LiInO2 [R-3m]
functional: hybrid DFT (HSE06)
heat of formation: -1.71 eV per atom

Pb3FeNb2O9 [P-3m1]
functional: AM05
remark: doubtful: it includes the strain energy of another functional's geometry
heat of formation: -1.89 eV per atom